According to DFT (r2SCAN), Tl2TiFCl4 [P4/mmm] has a maximum spin magnetic moment on a single atom of 0.740 μB. At the DFT (r2SCAN) level, Se_I (5-fold site) in Li2MgI4 [Cmmm] (1 in 16) (remark: doubtful: differences from other cells or methods may come from unequal k-meshes, smearings or other settings) shows a maximum spin magnetic moment on a single atom of 0.567 μB. At the HSE06+D3(BJ) level, KOsOCl4 [P-1] shows a maximum spin magnetic moment on a single atom of 0.748 μB. At the HSE03 level, O_i^{×} in Ba3FeSn2O9 [P-3m1] (30-atom cell) (remark: doubtful: the cells may differ in a second way, such as a distortion that only some of them made, so their differences needn't come from the stated change) shows a maximum spin magnetic moment on a single atom of 3.497 μB. At the hybrid DFT (HSE06) level, GdBiS3 [Cm] shows a maximum spin magnetic moment on a single atom of 6.860 μB. At the DD-PBE0 level, Ga substituting for Ge (6-fold site) in titanite-type CaGe2O5 [C2/c] (1 in 8) (remark: doubtful: the run may have ended in a false, metastable or unconverged electronic or spin state) shows a maximum spin magnetic moment on a single atom of 0.332 μB. According to r2SCAN+D3(BJ)-ATM, BaCu3O4 [Cmmm] has a maximum spin magnetic moment on a single atom of 0.567 μB. At the PBEsol+SOC level, the (001) facet of GdS2 [P21/c] (3.9 Å film) shows a maximum spin magnetic moment on a single atom of 6.732 μB and a largest single-atom μ_orb (magnitude) of 0.029 μB. At the hybrid DFT (HSE06) level, a 2D form of AuCoF6 [P-1] (1 layer) shows a maximum spin magnetic moment on a single atom of 3.147 μB. At the DFT-PBEsol level, Ba6Mn6Zn6Se17S [Cm] (remark: not the ground state) shows a maximum spin magnetic moment on a single atom of 4.425 μB. At the TASK level, a (0001)-oriented slab of VSn2 (about 7 Å thick, with Pb for the outermost Sn) shows a maximum spin magnetic moment on a single atom of 3.003 μB. At the vdW-DF level, the (100) facet of Li2RuSnO6 [Pnn2] (7.4 Å film) (remark: doubtful: the smearing may have much effect on the result) shows a maximum spin magnetic moment on a single atom of 1.751 μB. According to r2SCAN+rVV10, the (100) facet of La2FeAlO6 [I4/m] (10.8 Å film) (remark: not the ground state; doubtful: the result may have an error that comes from the set-up or the analysis) has a maximum spin magnetic moment on a single atom of 4.013 μB. At the r2SCAN+rVV10 level, In_Pb in Rb2CdPb [Cmcm] (1 in 8) (remark: doubtful: the result may have an error that comes from the set-up or the analysis) shows a maximum spin magnetic moment on a single atom of 0.136 μB. According to r2SCAN+D3(BJ), a 2D form of VTeI [P21/m] (2 layers) has a maximum spin magnetic moment on a single atom of 2.138 μB. At the hybrid DFT (HSE06) level, TiCr2S6 [C2/m] shows a maximum spin magnetic moment on a single atom of 2.814 μB. According to DFT (r2SCAN), a (110)-oriented slab of SrMnZrN3 (about 9 Å thick (on the ordered crystal's own axes), with Ca for the outermost Sr) has a maximum spin magnetic moment on a single atom of 2.142 μB. At the EV93 level, MgVO3 [Cmcm] shows a maximum spin magnetic moment on a single atom of 1.010 μB. According to hybrid DFT (HSE06), a (0001) film of Li2NiO2 (about 10 Å thick, with Cu for the outermost Li) has a maximum spin magnetic moment on a single atom of 1.678 μB. According to r2SCAN+rVV10, the (001) surface of Tl2ReCl2Br4 [C2/m] (11.8 Å film) (remark: not the ground state) has a maximum spin magnetic moment on a single atom of 2.010 μB. According to HISS, the (010) facet of honeycomb layered Na3SbCo2O6 (4.5 Å film) has a maximum spin magnetic moment on a single atom of 2.586 μB. At the hybrid DFT (HSE06) level, Rb2VF2Br4 [I4/mmm] shows a maximum spin magnetic moment on a single atom of 0.754 μB. At the DFT (r2SCAN) level, the (10-10) facet of CmCl3 [P63/m] (12.7 Å film) shows a maximum spin magnetic moment on a single atom of 6.777 μB. At the MS-PBEl level, In2CrMnO6 [P1] shows a maximum spin magnetic moment on a single atom of 3.726 μB. According to DFT (r2SCAN), the (11-20) facet of Mg2NiO3 [P-3m1] (4.5 Å film) has a maximum spin magnetic moment on a single atom of 1.255 μB. According to HSEsol, the (100) surface of KMnF3 [P21/m] (8.8 Å film) (remark: not the ground state) has a maximum spin magnetic moment on a single atom of 4.437 μB. According to HISS, a sheet of MnAsSe4 has a maximum spin magnetic moment on a single atom of 3.545 μB. According to MS-PBEl, KH3Cu2P2O8F2 [C2/m] has a maximum spin magnetic moment on a single atom of 0.734 μB. At the HSE06+D3(BJ) level, a sheet of Hf2Ti2VSe10 [C2/m] (2 layers) shows a maximum spin magnetic moment on a single atom of 1.729 μB. At the DFT (LDA) level, a 2D form of MnNi2S6 [C2/m] (1 layer) shows a maximum spin magnetic moment on a single atom of 2.655 μB. According to r2SCAN+rVV10, the (11-20) surface of CrAlF6 [R-3] (9.9 Å film) has a maximum spin magnetic moment on a single atom of 2.541 μB. According to DFT (LDA), MnFe2Al [I4/mmm] has a maximum spin magnetic moment on a single atom of 2.013 μB.